Calculated properties

- organosilicate glass (SiCOH) with one methyl group to each Si (modelled as Si22C22O33H66), reaction Si-CH3 + H2 → Si-H + CH4 of one molecule with one Si-CH3 bond, at one 1.85 Å bond picked for a low transition state, with the attacked Si bonded to 2 O and 2 C, and the leaving C to 3 H and 1 Si at angles of 111°, 111° and 113° to the bond: r2SCAN on r2SCAN+rVV10 geometries (remark: not checked against measurements; the glass is a bond-switching model) energy of the unreacted molecule adjacent to the bond vs. the isolated molecule and guest-free glass 0.00 eV
- amorphous fluorinated silicon oxide (SiOF) with 7 at.% fluorine (simulation cell Si$_{36}$F$_{8}$O$_{68}$), reaction Si-F + HBr → Si-Br + HF of one molecule with one Si-F bond, at one 1.58 Å bond picked for a low transition state, with the attacked Si bonded to 1 F and 3 O, and the leaving F to 1 Si: rev-vdW-DF2 on r2SCAN+rVV10 geometries (remark: not checked against measurements; the glass is a bond-switching model) energy of the unreacted molecule adjacent to the bond vs. the isolated molecule and guest-free glass -0.41 eV
- a-SiO_x with x = 1.75 (simulation cell: Si$_{40}$O$_{70}$), reaction Si-O + NH3 → Si-NH2 + H-O of one molecule with one Si-O bond, at one 1.63 Å bond picked for a low transition state, with the attacked Si bonded to 4 O, and the leaving O to 2 Si at an angle of 140° to the bond: PBE0-D3(BJ) on r2SCAN+rVV10 geometries (remark: not checked against measurements; the glass is a bond-switching model) energy of the unreacted molecule adjacent to the bond vs. the isolated molecule and guest-free glass -0.60 eV
- amorphous MgSiO3, reaction Mg-O + HF → Mg-F + H-O of one molecule with one Mg-O bond, at one 3.05 Å bond picked as typical, with the attacked Mg bonded to 5 O, and the leaving O to 2 Si at angles of 77° and 149° to the bond: r2SCAN+rVV10 (remark: not checked against measurements; a learned potential made the glass; other bonds change too; the search is unsure in glasses with a metal; counted from a lower form of the glass) energy of the unreacted molecule adjacent to the bond vs. the isolated molecule and guest-free glass -0.67 eV
- hydrogenated amorphous Si network (H$_{12}$Si$_{108}$) in which 10% of the atoms are H, reaction Si-Si + NH3 → Si-NH2 + H-Si of one molecule with one Si-Si bond, at one 2.37 Å bond picked as typical, with the attacked Si bonded to 4 Si, and the leaving Si to 4 Si at angles of 90°, 96° and 116° to the bond: PBE0-D3(BJ) on r2SCAN+rVV10 geometries (remark: not checked against measurements; a learned potential made the glass; other bonds change too; some cells of the glass have a lower form) energy of the unreacted molecule adjacent to the bond vs. the isolated molecule and guest-free glass 1.71 eV
- Si$_{27}$C$_{18}$O$_{45}$H$_{54}$ model of organosilicate glass (SiCOH) with a methyl-to-silicon ratio of 2:3, reaction Si-CH3 + HF → Si-F + CH4 of one molecule with one Si-CH3 bond, at one 1.83 Å bond picked as typical, with the attacked Si bonded to 3 O and 1 C, and the leaving C to 3 H and 1 Si at angles of 108°, 111° and 113° to the bond: rev-vdW-DF2 on r2SCAN+rVV10 geometries (remark: not checked against measurements; the glass is a bond-switching model) energy of the unreacted molecule adjacent to the bond vs. the isolated molecule and guest-free glass -0.34 eV
- amorphous HfSiO4, reaction Si-O + H2O → Si-OH + H-O of one molecule with one Si-O bond, at one 1.68 Å bond picked for a low product, with the attacked Si bonded to 4 O, and the leaving O to 2 Si at an angle of 130° to the bond: r2SCAN+rVV10 (remark: not checked against measurements; a learned potential made the glass; other bonds change too; the search is unsure in glasses with a metal) energy of the unreacted molecule adjacent to the bond vs. the isolated molecule and guest-free glass -1.27 eV
- amorphous organosilica (SiCOH) with a quarter of its siloxane linkages replaced by Si-CH$_{2}$-Si (represented by Si$_{32}$C$_{16}$O$_{48}$H$_{32}$), reaction Si-O + HCl → Si-Cl + H-O of one molecule with one Si-O bond, at one 1.63 Å bond picked for a low transition state, with the attacked Si bonded to 2 O and 2 C, and the leaving O to 2 Si at an angle of 134° to the bond: r2SCAN on r2SCAN+rVV10 geometries (remark: not checked against measurements; the glass is a bond-switching model) energy of the unreacted molecule adjacent to the bond vs. the isolated molecule and guest-free glass -0.22 eV